Relaxed structures from a DFT study of the aqueous cleavage of the Si-O bond of Si(OH)2F-OSi(OH)3 (a cluster model of SiO2) by HF with HCl; 3 further explicit waters, its parts already together

They can include metastable forms and fragments. Learned potentials proposed many of the starting structures.

The reactants' complex (1 Cl, 2 F, 13 H, 9 O and 2 Si atoms, singlet), relaxed in B3LYP-D4 in a continuum of water:
27
pbc="F F F"
O -0.406 1.69 -0.076
Si 0.368 1.506 1.361
O -0.422 2.344 2.507
O 1.919 1.983 1.263
O 0.266 -0.052 1.838
Si 0.521 -1.62 1.561
O -0.788 -2.525 1.804
O 1.113 -1.87 0.057
F 1.616 -2.134 2.613
F -3.123 -1.438 1.01
Cl 3.453 -0.023 -0.55
O 1.066 0.947 -2.279
O -0.332 -1.184 -2.051
O -2.342 -0.02 -0.822
H 0.12 1.577 -0.906
H -0.538 3.301 2.409
H 2.524 1.429 0.711
H -1.676 -2.186 1.549
H 0.168 -1.595 -1.277
H -3.048 0.388 -1.352
H 1.937 -1.357 -0.186
H 1.95 0.712 -1.898
H 1.229 1.416 -3.112
H -1.194 -0.827 -1.662
H 0.22 -0.346 -2.281
H -1.76 0.718 -0.491
H -2.842 -0.835 0.259
